DFT results

PBEsol on rescaled r2SCAN geometries predicts that an unsupported nanowire of diameter 0.8 nm with its axis along [2-1-10], made of ruthenium (space group P6_3/mmc) (temperature 300 K, axial current flow, 10 atoms in the 1D unit cell) (remark: not checked against measurements; functionals differ widely on its moments) has a ballistic conductance (Fermi level shifted by -0.2 eV) of 8.19 G₀, a ballistic conductance (Fermi level shifted by -0.1 eV) of 8.56 G₀, a ballistic conductance (Fermi level shifted by +0.1 eV) of 11.4 G₀ and a ballistic conductance (Fermi level shifted by +0.2 eV) of 9.97 G₀.